Within PBEsol, tetragonal (P42/nmc) HfO2:Ba with Ba at a cation-site fraction of 3.12% and compensating V_O at an O-site fraction of 1.56% (clamped to the polar phase's (111) plane at -1% biaxial strain, in its own lowest orientation, one quasi-random Hf31BaO63 cell) (remark: not checked against measurements; the tetragonal cell is distorted, and is tetragonal only on average) is found to have a theoretical band gap (counting any defect levels) of 4.27 eV.
dissociative electron ionisation of an isolated IrS molecule (products: Ir, S⁺, 2 e⁻) was studied in PBE0-D3(BJ)//ωB97X-D3(BJ) (remark: not checked against measurements; includes a large, rough spin-orbit shift), where its thermochemical threshold energy at 0 K equals 14.61 eV.